Calculated properties

compound  symmetry  case  method  work function Φ [eV]
Mo₂GeSi₃  P4mm, no. 99  (110) slab, 9.1 Å slab  mBEEF  4.3
FePd₆Zn₅  C2/m, no. 12  (100) slab, 13.0 Å slab  BEEF-vdW  4.9
CaMgY₂  P4/mmm, no. 123  (110) slab, 10.6 Å slab  HSE12s  3.1
Sc2SbSe  R-3m  (10-10) surface, 10.2 Å film  HSE06  3.7